Compound; Symmetry; Case; Theory; Remark; Hole capture cross section by direct multiphonon emission at 300 K for the defect in charge state -2 [cm²]; Hole capture cross section by direct multiphonon emission at 150 K for the defect in charge state -2 [cm²]; Hole capture cross section by direct multiphonon emission at 450 K for the defect in charge state -2 [cm²]; Nonradiative hole capture coefficient at 300 K, direct multiphonon emission, for a centre initially in charge state -2 [cm³/s]; Activation energy of the hole capture cross section near 300 K for charge state -2 [eV]
hafnia; Pca21, #29; Hf vacancy, total magnetic moment 1 μB for q = -1 and 0 μB for q = -2; HSE06 + one-dimensional multiphonon theory; "the carrier changes its orbital on the way; from an extrapolated curve; near or past the s-wave limit, so it only shows fast capture; such values missed their lab check badly, and real capture can be far faster"; 2.5e-13; 4.3e-13; 1.8e-13; 1.5e-06; -0.02